A Si dangling bond (backed by three Si, a centre of the Pb family) near the interface of Si(110)/SiO₂ interface, model 2 (located in Si, interface 1 at a distance of 1.2 Å) was studied in DFT-HSE06 (remark: one site in one model; this method failed its lab check), where its vertical transition level relative to the Si valence band maximum, q = +1 → 0 equals 0.33 eV, its E(q = 0, geometry of q = +1) − E(q = 0, relaxed geometry) equals 0.24 eV, its vertical transition level relative to the Si valence band maximum, q = 0 → +1 equals -0.11 eV, its E(q = +1, geometry of q = 0) − E(q = +1, relaxed geometry) equals 0.20 eV and its configuration-coordinate difference ΔQ between the +1 and 0 charge states equals 2.1 amu^½ Å.